First-principles data

With DFT-PBEsol, we obtain for Ca2CdPSb (space group Cmc21) (+1% uniaxial strain along [100]) a m$_{h}$* (harmonic average over directions) of 0.344 m₀, an elastic strain energy of 0.612 meV per atom and a σ (uniaxial, tension positive) of 0.817 GPa.
Calculations on BiIn$_{3}$Te$_{4}$ (space group No. 139) with DFT-HSE06 yield a computed E$_{g}$ of 0.0 eV.
With PET-OMat-S (machine-learned potential), we obtain for GeSi$_{2}$SnSr$_{3}$ (space group No. 44) a lowest ω$_{opt}$(Γ) (< 0 if imaginary) of -49.02 cm⁻¹.
With B1WC, we obtain for Al$_{2}$InS$_{8}$Sr$_{2}$V (space group No. 111) a computed E$_{g}$ of 2.2 eV.